Simulation summary

Si(111) capped by a monolayer of H, one on each topmost Si, etch step (*Si)SiF3 → *SiF + SiF2(g) (SiF2 leaving; once the site has reacted with 2 HF), surface unit cell of 1.15 nm² | transition-state theory on HSE06-D3(BJ)//r²SCAN+rVV10 (remark: r2SCAN+rVV10 missed its lab check on barriers) | log10 of the rate coefficient for barrier crossing in s⁻¹ at 25 °C: -27.6 | log10 of the rate coefficient for barrier crossing in s⁻¹ at 250 °C: -9.9 | log10 of the rate coefficient for barrier crossing in s⁻¹ at 600 °C: -0.5
H interstitial in low-density amorphous InGaZnO4 (5.53 g/cm³), mean over samples | HSE06 (relaxed in HSE06) (remark: a learned potential made the glass; not checked against measurements; the RPA puts such levels lower in energy; some of its traps are shallow in r2SCAN, and may ionise in a larger cell) | (+1/-1) charge transition level below the conduction band minimum, between the most stable site of each charge state: -0.33 eV
otherwise hydrogen-terminated Si(001) 2x1 surface, reaction Si2H5* + H* → SiH2* + SiH4(g) (elimination from an adsorbed fragment; the group's SiH3 leaves with the other site's H, and its Si atom bonds to that site) at the two atoms of one dimer (Ge-Si2H5 and Ge-H), surface cell area 2.36 nm² | rev-vdW-DF2//r²SCAN+rVV10 (remark: not checked against measurements; a lower path may exist) | activation barrier: 2.23 eV | reverse activation energy from the adsorbed products: 1.36 eV | overall energy barrier including desorption (largest rise from any state to a later one): 2.23 eV
gaseous MoBr2(CO)2, name: dibromodicarbonylmolybdenum | CCSD(T)//ωB97X-D3(BJ) (remark: not checked against measurements) | vertical ionization energy: 8.44 eV | adiabatic IP: 8.23 eV | vertical electron affinity (VEA): 2.61 eV | EA (adiabatic): 3.06 eV | VDE (anion): 3.36 eV
α-cristobalite SiO2(101) surface with 4.9 single silanol groups per nm², Hf atom (in C3H10HfNO2; bonded to 2 O and N, and to 2 O of the surface) of the adsorbed product of the step O-Hf(NEtMe)2(OH)* + H2O → O-Hf(NEtMe)(OH)2* + HNEtMe (earlier: Hf(NEtMe)4 binds at O-H and loses NEtMe as HNEtMe, then H2O replaces the grafted group's NEtMe with OH, releasing HNEtMe), areal coverage of 0.61 per square nanometer | PBEsol ΔSCF on r²SCAN+rVV10 geometries (remark: its lab check passed, but had no case like this; its calibration, in a metal, may not carry over; the product may have lower forms; less sure for a transition metal in a compound) | Hf 4f7/2 core-level binding energy (CLBE, from the surface's pre-adsorption vacuum level, aligned to one measured peak): 21.84 eV
wurtzite aluminium nitride (space group #186), Zn in an interstitial position (Zn_i), neutral, defect concentration 1 × 10²⁰ cm⁻³ | HSE06 (partly with r²SCAN force constants) + T-matrix and Boltzmann transport (remark: the same calculation in r2SCAN missed its lab check) | κ_L (⊥ c, 300 K): 115 W/m-K | phonon thermal conductivity parallel to the c-axis at T = 300 K: 105 W/m-K
amorphous In-Zn-O (In:Zn = 1:3) containing one interstitial N2 molecule, adjacent to a void, where the charge 0 state is an N2 molecule with no metal bound to either N, Fermi energy at the conduction band edge, relative to gaseous N2 | DD-PBE0 (remark: a learned potential made the glass; not checked against measurements; without dispersion; one site in one model) | E^f (q = 0): 1.97 eV
lithium metaniobate (space group #161), LiNbO3-type, uniaxial tension along [2-1-13], other stress components relaxed | r2SCAN (remark: not checked against measurements) | engineering tensile strain at peak stress: 8.8 %
Cl substituting for Si at the coincidence interface of B20 CoSi(001) with Ta-terminated WC-type TaN(0001), one solute atom per 1.54 nm², matched at 8:21 surface cells, rotated by 0°, TaN strained by -0.5% and -1.5% | PBEsol (remark: the same calculation in r2SCAN missed its lab check; an idealized interface, with no sites tried inside the TaN; the interface was relaxed in a higher electronic state; the conductor would break within itself first) | ΔW_sep per solute atom (Rice-Wang), solute on the TaN fracture surface, negative for embrittlement: -2.79 eV
F atom transfer from adsorbed Al(C2H5)F2 to the Al-terminated Al3Ta(110) surface, leaving Al(C2H5)F* | harmonic transition-state theory on r²SCAN+rVV10//rev-vdW-DF2 (remark: the same calculation in rev-vdW-DF2 missed its lab check on barriers) | log10 of the forward rate constant in s⁻¹ at 200 °C: 4.9 | log10 of the forward rate constant in s⁻¹ at 300 °C: 6.5 | log10 of the forward rate constant in s⁻¹ at 400 °C: 7.6 | log10 γ at 300 °C, γ = reaction probability per gas-surface collision: 0.0
the reaction MoCp(CO)2(NO)* + O* → MoCp(CO)(NO)* + CO2* on Mo(110) | r²SCAN+rVV10//rev-vdW-DF2 (remark: the same calculation in rev-vdW-DF2 missed its lab check; only an estimate, as no saddle converged) | E_a relative to separately adsorbed reactants: 2.36 eV
gas-phase reaction SnH3(OH) → SnH2 + H2O | ωB97M-V//PBE0-D3(BJ) (remark: not checked against measurements) | Δ‡H at 298 K (one step): 207.6 kJ mol⁻¹ | one-step free-energy barrier, ΔG‡, at T = 298 K and p = 1 bar: 208 kJ mol⁻¹ | one-step free-energy barrier, ΔG‡, at T = 500 K and p = 1 bar: 208 kJ mol⁻¹ | one-step free-energy barrier, ΔG‡, at T = 700 K and p = 1 bar: 208 kJ mol⁻¹